First-principles data

c-boron nitride, point defect Co_{B}, charge +1, spin 1/2, about Cs symmetry, nucleus: B with 4 N at 1.55 to 1.56 Å, 2.64 Å from the atom with the most spin, mean of 2 alike by r2SCAN on HSE06 geometries (remark: in a test radical the isotropic part was over 25% off the all-electron value) → isotropic ¹¹B hyperfine coupling constant 5.88 MHz, ¹¹B anisotropic hyperfine constant b (A∥ = a + 2b) 1.27 MHz